Task: estimate the rev-vdW-DF2 result for the band of the antisymmetric N-H stretch of hydrogen-bonded NH2 bonded to Si (one mode per cell) at the reacting site after the step N-H* + N-Hf(NH2)3* → (N)2Hf(NH2)2* + NH3 (earlier: HfCl4 binds at N-H and loses Cl as HCl, then NH3 replaces the grafted group's Cl with NH2, releasing HCl (three times)) on (0001) face of beta-Si₃N₄ carrying 6.0 NH₂ sites and 6.0 NH sites per nm² (1.5 nm² cell) (remark: such values missed their lab check in r2SCAN+rVV10; the product may have lower forms).
Answer: ω_harm 3397 cm⁻¹

Q: What does HSE06 ΔSCF on r²SCAN+rVV10 geometries give for a C atom (in C5HF6O2; bonded to H and 2 C) of reacted hexafluoroacetylacetone (enol) (split into C5HF6O2 (on Y) and H (on O)) on fluorinated bixbyite-type Y₂O₃(111) with 3.1 F atoms/nm² in bridge sites (coverage 0.52 per nm²) (remark: its lab check passed, but had no case like this; other products may be lower; less sure, as electrons probably drifted into a level that the hole pulls down)?
A: The binding energy Eb of the carbon 1s level with respect to the vacuum level of the surface without adsorbates (calibrated to one measured line) is 289.99 eV.

Q: What does PBEsol on HSE06 geometries give for substitutional Pt on the Zr site in monoclinic ZrO₂ (charge -1, spin 1/2, about C1 symmetry, nucleus: Pt with 6 O at 1.98 to 2.29 Å, part of the defect and with the most spin) (remark: transition-metal guests' couplings missed their lab check; this charge is never the stable one; much of the isotropic part may be the PAW potential's error; the orbital term is left out, and may be large)?
A: The average of the three principal values of the ¹⁹⁵Pt hyperfine tensor is 553 MHz.

Task: estimate the optB88-vdW//rev-vdW-DF2 result for N(CH₃)₃ release from AlH₃(N(CH₃)₃)* on Rh(111) precovered with 9.9 F per nm², leaving AlH₃* and N(CH₃)₃* (1.01 nm² cell) (remark: the same calculation in rev-vdW-DF2 missed its lab check on clean surfaces' barriers; any barrier to entering the layer is left out).
Answer: saddle-point energy with respect to the gaseous reactant -1.22 eV

Q: What does HSE06 give for a complex of substitutional O on the N site and substitutional O on the N site in AlN (charge -1, spin 1/2, about C1 symmetry, nucleus: Al with 1 O at 1.80 Å, 2 N at 1.90 to 1.91 Å and 1 Al at 2.54 Å, 2.9 Å from the atom with the most spin) (remark: this charge is never the stable one; the isotropic part lacks core polarization)?
A: The isotropic component of the aluminum-27 hyperfine interaction is 196 MHz and the b(²⁷Al) = (A∥ − A_iso)/2 is 20.4 MHz.

Q: What does r²SCAN give for interstitial N in ordered Hf₀.₅Zr₀.₅O₂ (Pc) (net spin 1 μB at charge +2 and 0 μB at charge +1, in a metastable form at charge +1) (remark: the host also self-traps holes; such energies were too low in their lab check)?
A: The vertical optical ionization energy, hole to the valence band, initial charge state +2 is 2.40 eV.

Task: estimate the ωB97X-D3(BJ) result for gaseous BH(tBu)2 (name: bis(tert-butyl)borane).
Answer: zero-point energy 6.997 eV

Q: What does RPBE//rev-vdW-DF2 give for the step CH₃CH₂I* → CH₂CH₂I* + H* on hfac-precovered Ir(111) (1.9 hfac/nm²) (1.61 nm² cell, hfac: hexafluoroacetylacetonate) (remark: the clean surface's cell may differ in width)?
A: The transition-state energy relative to that on the clean surface, both referenced to the gas phase is 1.13 eV.

Task: estimate the rev-vdW-DF2 result for AlCpI2 adsorbed on Al/Cu-terminated η2-CuAl(001) (axes b < c < a) (remark: this method missed its lab check on binding energies; an adsorbate's ring lies on the surface, and has nearly left its metal).
Answer: adsorption Gibbs free energy ΔG_ads(T, p) at T = 200 °C and p = 10 Pa, harmonic approximation -1.20 eV, adsorption Gibbs free energy ΔG_ads(T, p) at T = 300 °C and p = 10 Pa, harmonic approximation -0.89 eV and adsorption Gibbs free energy ΔG_ads(T, p) at T = 400 °C and p = 10 Pa, harmonic approximation -0.58 eV

Task: estimate the LAK on r²SCAN geometries result for an O atom (bonded to 2 In and 1 Ga at 1.86 to 2.13 Å) in non-crystalline In-Ga oxide of metal composition In:Ga = 1:5 (defect-free, quenched sample 8) (remark: such values missed their lab check; a learned potential made the glass).
Answer: NQCC C_Q for ¹⁷O 4.87 MHz

Task: estimate the HSE06-D3(BJ)//r²SCAN+rVV10 result for a neutral Pb atom on Si's site in clean Si(001)-(2×1) under −3.0% biaxial strain (2.22 nm² cell) (remark: r2SCAN+rVV10 missed its lab check).
Answer: layer-9-to-layer-6 segregation energy, negative values favour segregation -0.04 eV

Task: estimate the HSE06 result for a complex of substitutional Li on the Ga site and substitutional S on the N site in GaN (net spin 1 μB at charge 0 and 0 μB at charge -1).
Answer: (-/0) level relative to the valence band maximum 0.79 eV and (-/0) level's depth below the conduction band minimum 2.42 eV